Calculated properties

PBE-D3(BJ) gives STF-type SiO2 (335 K, 8 bar) an energy above the quartz form of 10.8 kJ/mol per T.